First-principles data

elemental silicon (Si), interstitial N neighboring substitutional Sn, charge state +1, Cs symmetry by r²SCAN (remark: the structure may be metastable in r2SCAN) → mean bond length d_N–Si from the defect N to its 3 nearest Si atoms (64-atom host supercell, 1×1×1 k-mesh) 1.737 Å, net spin magnetic moment 0 μB
chlorine substituting for oxygen in amorphous indium gallium zinc oxide (In:Ga:Zn = 1:2:1), O site with initial bond lengths O–Ga = 1.95 and 1.98 Å, O–Zn = 2.03 Å, O–In = 2.16 Å by HSE06 (relaxed in HSE06) (remark: a learned potential made the glass; not checked against measurements; one site in one model) → energy of reaction of ½Cl2 with the oxygen vacancy of charge 0 to give a filled site of charge +1 (Fermi level at the bottom of the conduction band, negative if energetically favourable) -1.84 eV, energy of reaction of ½Cl2 with the oxygen vacancy of charge +2 to give a filled site of charge +1 (Fermi level at the bottom of the conduction band, negative if energetically favourable) -2.32 eV
gas-phase formation of Sc(SiH3)Br2 and HBr from ScBr3 and SiH4 by silylation by collision-limit rate theory on ωB97M-V//ωB97X-D3(BJ) (remark: not checked against measurements; no saddle was found, and the real rate may be far lower) → log10 of the upper-bound bimolecular rate constant in cm³/(molecule·s) at 100 °C (high-pressure limit) -39.0, log10 of the upper-bound bimolecular rate constant in cm³/(molecule·s) at 200 °C (high-pressure limit) -32.4, log10 of the upper-bound bimolecular rate constant in cm³/(molecule·s) at 300 °C (high-pressure limit) -28.1, log10 of the upper-bound bimolecular rate constant in cm³/(molecule·s) at 400 °C (high-pressure limit) -25.1
gas-phase ion-pair dissociation e⁻ + C2H5I → CH3CHI⁺ + H⁻ + e⁻, parent molecule: iodoethane by ωB97M-V//ωB97X-D3(BJ) (remark: not checked against measurements) → reaction threshold energy from thermochemistry at 0 K 11.02 eV
all-amorphous HfO2-on-InGaZn4O7 stack, Zn atom (bonded to 4 O at 1.93 to 2.13 Å; 6.9 Å into the amorphous InGaZn4O7 from the interface) in a stack by r²SCAN ΔSCF on HSE06 geometries (remark: atoms' shifts narrowly missed their lab check; one small model of the interface) → ΔE_B(Zn 2p) referenced to the average line position inside the a-InGaZn4O7 layer -0.16 eV
clean ruthenium (0001) surface, reaction [C2H3O2]* + HfCp(OMe)3 → OMe* + [C2H3O2]Hf(C5H5)(OMe)2* (HfCp(OMe)3 = (cyclopentadienyl)trimethoxohafnium) at a full inhibitor layer of acetic acid (bound by AcOH → C2H3O2* + ½ H2; 7.6 per nm²), surface cell area 1.57 nm² by r²SCAN+rVV10 (remark: not checked against measurements; from a constrained structure, not a true saddle; its electronic state is in doubt) → transition-state energy referenced to the reactants at infinite separation 4.58 eV, activation barrier from the adsorbed state 5.14 eV
cubic diamond (carbon), C vacancy, charge +1, spin 1/2, about C2v symmetry, nucleus: C with 4 C at 1.50 to 1.56 Å, 1.5 Å from the atom with the most spin, mean of 4 alike by HSE06 → carbon-13 contact hyperfine coupling -15.7 MHz, ¹³C anisotropic hyperfine parameter b (A∥ = a + 2b) 1.25 MHz, net unpaired spin inside the atomic Voronoi polyhedron -0.002 electrons, local s-channel spin population (PAW-sphere projection) -0.003 electrons, net p-electron spin within the atom's projector augmented-wave sphere -0.009 electrons
second intermediate in the aqueous cleavage of the Si-Si bond of SiH(NH2)2-SiH3 (a cluster model of silicon-rich nitride) by HF2⁻, 3 further explicit waters, etchant at 1 mol/L, associative path; at this point: adduct by B3LYP-D4/C-PCM → Si–Si(leaving group) distance 2.443 Å
trisilicon tetranitride (Si3N4) (P6_3/m), structure type: β-Si3N4, biaxial loading, ε_xx = ε_yy > 0, σ_zz = 0, z ⊥ (0001) by r²SCAN → normal stress σ along the in-plane [2-1-10] direction at the highest point of the stress-strain curve (σ > 0 in tension) 45.4 GPa, normal stress σ acting in the plane at 90° to [2-1-10], at the highest point of the stress-strain curve (σ > 0 in tension) 45.4 GPa, smallest silicon–nitrogen separation at maximum stress between atoms that were neighbours at zero strain 1.77 Å, maximum Si–N bond length at peak stress (bonds as defined in the unstrained crystal) 2.01 Å
decomposition of adsorbed CHC to adsorbed CH and adsorbed atomic carbon on Al/Rh-terminated RhAl(110) by rev-vdW-DF2 (remark: this method missed its lab check) → reaction barrier measured from the adsorbed reactant 2.18 eV
low-density a-InGaZnO4 (ρ = 4.75 g/cm³), In atom (bonded to 5 O at 2.09 to 2.24 Å), pristine, quenched model 2 by LAK on r²SCAN geometries (remark: such values missed their lab check, which had only other elements; a learned potential made the glass) → ¹¹⁵In NMR quadrupolar coupling parameter C_Q 69 MHz
loss of one F atom from adsorbed CF3C(O)O to the Ir(111) surface, leaving CF2C(O)O* and F* by rev-vdW-DF2 (remark: not checked against measurements) → energy of reaction with all species adsorbed separately 0.48 eV